Crystal & Symmetry & Functional & ΔH$_f$ [eV atom⁻¹] \\
\hline
NiTi(BO$_3$)$_2$ & R-3 & r2SCAN+U & -2.58 \\